Simulation summary

SrSn2F11 (Cmmm) was studied in r²SCAN shifted to the HSE06 gap, where its refractive index at long wavelengths equals 1.39, its electronic permittivity equals 1.92, its refractive index at 589 nm equals 1.39, its birefringence at long wavelengths equals 0.055, its birefringence at 589 nm equals 0.062 and its Abbe number equals 65.

Within r²SCAN+rVV10 shifted to the HSE06 gap, Cs₃Bi₃SnS₈ (R3̄m) is found to have a refractive index at long wavelengths of 2.56, an electronic permittivity of 6.58, a refractive index at 589 nm of 2.80, a birefringence at long wavelengths of 0.214, a birefringence at 589 nm of 0.311 and an onset of direct absorption at 1 per μm of 2.46 eV.

Li₆TlNbO₆ (R3̄m) was studied in r²SCAN shifted to the HSE06 gap+SOC, where its refractive index at long wavelengths equals 2.12, its electronic permittivity equals 4.48, its refractive index at 589 nm equals 2.19, its birefringence at long wavelengths equals 0.064, its birefringence at 589 nm equals 0.077 and its Abbe number equals 20.

ErCo(CN)₆ (P6₃/mmc) was studied in r²SCAN shifted to the HSE06 gap, where its refractive index at long wavelengths equals 1.56, its electronic permittivity equals 2.45, its refractive index at 589 nm equals 1.59, its birefringence at long wavelengths equals 0.026, its birefringence at 589 nm equals 0.028 and its Abbe number equals 39.

Within r²SCAN+rVV10 shifted to the HSE06 gap, ordered Cs₀.₅Rb₀.₃₇₅K₀.₁₂₅H (R3̄m) is found to have a refractive index at long wavelengths of 1.67, an electronic permittivity of 2.78, a refractive index at 589 nm of 1.72, a birefringence at long wavelengths of 0.002, a birefringence at 589 nm of 0.002 and a Abbe number of 15.

Within r²SCAN shifted to the HSE06 gap, Ag2FeGeS4 (I-4) is found to have a refractive index at long wavelengths of 2.53, an electronic permittivity of 6.38, a refractive index at 589 nm of 2.82, a birefringence at long wavelengths of 0.038, a birefringence at 589 nm of 0.131 and an onset of direct absorption at 1 per μm of 2.20 eV.

Within r²SCAN+rVV10 shifted to the HSE06 gap, Na3LaU2Te6 (C2/m) is found to have a refractive index at long wavelengths of 2.73, an electronic permittivity of 7.47, a refractive index at 589 nm of 2.53, a birefringence at long wavelengths of 0.435, a birefringence at 589 nm of 0.080 and an onset of direct absorption at 1 per μm of 1.28 eV.

Within r²SCAN+rVV10 shifted to the HSE06 gap, elpasolite Cs₂LiLuCl₆ is found to have a refractive index at long wavelengths of 1.73, an electronic permittivity of 3.00, a refractive index at 589 nm of 1.75, a Abbe number of 47, an onset of direct absorption at 1 per μm of 6.85 eV and a calculated onset above band gap of 0.13 eV.

antimony triazide (P1̄) was studied in r²SCAN+rVV10 shifted to the HSE06 gap, where its refractive index at long wavelengths equals 2.15, its electronic permittivity equals 4.61, its refractive index at 589 nm equals 2.25, its birefringence at long wavelengths equals 0.366, its birefringence at 589 nm equals 0.400 and its Abbe number equals 15.

ScVO₃ (R3̄) was studied in r²SCAN+U shifted to the HSE06 gap, where its refractive index at long wavelengths equals 2.14, its electronic permittivity equals 4.56, its refractive index at 589 nm equals 2.23, its birefringence at long wavelengths equals 0.102, its birefringence at 589 nm equals 0.144 and its Abbe number equals 11.

Within r²SCAN shifted to the HSE06 gap, K₃Sr₂PuO₆ (C2/m) is found to have a refractive index at long wavelengths of 1.79, an electronic permittivity of 3.22, a refractive index at 589 nm of 1.83, a birefringence at long wavelengths of 0.050, a birefringence at 589 nm of 0.054 and a Abbe number of 35.

RaMnF₆ (R3̄m) was studied in r²SCAN+U shifted to the HSE06 gap, where its refractive index at long wavelengths equals 1.63, its electronic permittivity equals 2.66, its refractive index at 589 nm equals 1.65, its birefringence at long wavelengths equals 0.022, its birefringence at 589 nm equals 0.023 and its Abbe number equals 44.

BaSrAsCl (R3m) was studied in r²SCAN+rVV10 shifted to the HSE06 gap, where its refractive index at long wavelengths equals 2.35, its electronic permittivity equals 5.51, its refractive index at 589 nm equals 2.81, its birefringence at long wavelengths equals 0.017, its birefringence at 589 nm equals 0.122 and its onset of direct absorption at 1 per μm equals 1.96 eV.

Within r²SCAN shifted to the HSE06 gap, Li₃Ca₂USe₆ (C2/m) is found to have a refractive index at long wavelengths of 2.41, an electronic permittivity of 5.82, a refractive index at 589 nm of 2.64, a birefringence at long wavelengths of 0.023, a birefringence at 589 nm of 0.021 and an onset of direct absorption at 1 per μm of 2.62 eV.

Within r²SCAN+rVV10 shifted to the HSE06 gap, C₁₆H₁₅FO₄ (P1̄) is found to have a refractive index at long wavelengths of 1.77, an electronic permittivity of 3.12, a refractive index at 589 nm of 1.84, a birefringence at long wavelengths of 0.398, a birefringence at 589 nm of 0.524 and a Abbe number of 11.

Within r²SCAN shifted to the HSE06 gap+SOC, LiAuI₂ (R3̄m) is found to have a refractive index at long wavelengths of 2.09, an electronic permittivity of 4.36, a refractive index at 589 nm of 2.17, a birefringence at long wavelengths of 0.452, a birefringence at 589 nm of 0.520 and a Abbe number of 18.

Y₂GeNbN₅ (Cmc2₁) was studied in r²SCAN shifted to the HSE06 gap, where its refractive index at long wavelengths equals 2.92, its electronic permittivity equals 8.50, its refractive index at 589 nm equals 3.20, its birefringence at long wavelengths equals 0.304, its birefringence at 589 nm equals 0.258 and its onset of direct absorption at 1 per μm equals 1.62 eV.

Li2SrNb2O7 (I4/mmm) was studied in r²SCAN shifted to the HSE06 gap, where its refractive index at long wavelengths equals 2.11, its electronic permittivity equals 4.44, its refractive index at 589 nm equals 2.17, its birefringence at long wavelengths equals 0.023, its birefringence at 589 nm equals 0.013 and its Abbe number equals 23.

Within r²SCAN shifted to the HSE06 gap+SOC, YInTe₃ (Ama2) is found to have a refractive index at long wavelengths of 2.80, an electronic permittivity of 7.86, a refractive index at 589 nm of 3.36, a birefringence at long wavelengths of 0.226, a birefringence at 589 nm of 0.490 and an onset of direct absorption at 1 per μm of 1.65 eV.

Within r²SCAN+rVV10 shifted to the HSE06 gap, CsAlP₂SeS₆ (C2) is found to have a refractive index at long wavelengths of 2.21, an electronic permittivity of 4.87, a refractive index at 589 nm of 2.30, a birefringence at long wavelengths of 0.189, a birefringence at 589 nm of 0.242 and a Abbe number of 16.

KCeTe₂ (R3̄m) was studied in r²SCAN+rVV10 shifted to the HSE06 gap, where its refractive index at long wavelengths equals 2.28, its electronic permittivity equals 5.21, its refractive index at 589 nm equals 2.43, its birefringence at long wavelengths equals 0.135, its birefringence at 589 nm equals 0.184 and its onset of direct absorption at 1 per μm equals 2.97 eV.

Within r²SCAN shifted to the HSE06 gap, Sr₂GaSbS₅ (Cmc2₁) is found to have a refractive index at long wavelengths of 2.56, an electronic permittivity of 6.53, a refractive index at 589 nm of 2.78, a birefringence at long wavelengths of 0.173, a birefringence at 589 nm of 0.232 and an onset of direct absorption at 1 per μm of 2.45 eV.

Within r²SCAN+rVV10 shifted to the HSE06 gap, SrCdBiI (R-3m) is found to have a refractive index at long wavelengths of 3.06, an electronic permittivity of 9.37, a refractive index at 589 nm of 3.19, a birefringence at long wavelengths of 0.420, a birefringence at 589 nm of 0.120 and an onset of direct absorption at 1 per μm of 0.97 eV.

Within r²SCAN+rVV10 shifted to the HSE06 gap, Au(AsF₆)₂ (P1̄) is found to have a refractive index at long wavelengths of 1.54, an electronic permittivity of 2.36, a refractive index at 589 nm of 1.55, a birefringence at long wavelengths of 0.067, a birefringence at 589 nm of 0.077 and a Abbe number of 40.

KFe(CO)3(CN)3 (R-3) was studied in r²SCAN+rVV10 shifted to the HSE06 gap, where its refractive index at long wavelengths equals 1.65, its electronic permittivity equals 2.73, its refractive index at 589 nm equals 1.68, its birefringence at long wavelengths equals 0.038, its birefringence at 589 nm equals 0.042 and its Abbe number equals 35.

Li₂Pb₃Cl₈ (C2/m) was studied in r²SCAN shifted to the HSE06 gap+SOC, where its refractive index at long wavelengths equals 1.95, its electronic permittivity equals 3.81, its refractive index at 589 nm equals 2.02, its birefringence at long wavelengths equals 0.072, its birefringence at 589 nm equals 0.081 and its Abbe number equals 19.

LaMoN₃ (R3c) was studied in r²SCAN shifted to the HSE06 gap, where its refractive index at long wavelengths equals 3.32, its electronic permittivity equals 11.1, its refractive index at 589 nm equals 3.90, its birefringence at long wavelengths equals 0.543, its birefringence at 589 nm equals 0.812 and its onset of direct absorption at 1 per μm equals 2.35 eV.

Within r²SCAN+rVV10 shifted to the HSE06 gap, KVPS5 (C2/m) is found to have a refractive index at long wavelengths of 2.45, an electronic permittivity of 5.99, a refractive index at 589 nm of 2.54, a birefringence at long wavelengths of 0.384, a birefringence at 589 nm of 0.188 and an onset of direct absorption at 1 per μm of 1.49 eV.

Within r²SCAN+rVV10 shifted to the HSE06 gap, KPbLaBr₆ (P3̄1c) is found to have a refractive index at long wavelengths of 1.83, an electronic permittivity of 3.35, a refractive index at 589 nm of 1.88, a birefringence at long wavelengths of 0.041, a birefringence at 589 nm of 0.047 and a Abbe number of 26.

Within r²SCAN+rVV10 shifted to the HSE06 gap, Ra2ThS4 (Pbam) is found to have a refractive index at long wavelengths of 2.21, an electronic permittivity of 4.90, a refractive index at 589 nm of 2.31, a birefringence at long wavelengths of 0.047, a birefringence at 589 nm of 0.059 and a Abbe number of 17.

double perovskite barium holmium tantalate was studied in r²SCAN shifted to the HSE06 gap (remark: 4f levels left out), where its refractive index at long wavelengths equals 2.01, its electronic permittivity equals 4.05, its refractive index at 589 nm equals 2.05, its Abbe number equals 37, its onset of direct absorption at 1 per μm equals 5.21 eV and its calculated onset above band gap equals 0.22 eV.

KSrP (Pnma) was studied in r²SCAN+rVV10 shifted to the HSE06 gap, where its refractive index at long wavelengths equals 2.32, its electronic permittivity equals 5.37, its refractive index at 589 nm equals 2.71, its birefringence at long wavelengths equals 0.041, its birefringence at 589 nm equals 0.040 and its onset of direct absorption at 1 per μm equals 2.19 eV.